{"formula": "O diffusion along the (21-31) twin boundary in hcp Ru", "xc": "PBEsol", "remark": "the same calculation in r2SCAN missed its lab check", "migration barrier of the interstitial O (along [-12-1-3]) [eV]": 0.58, "migration barrier of the interstitial O (in the plane, perpendicular to [-12-1-3]) [eV]": 1.75}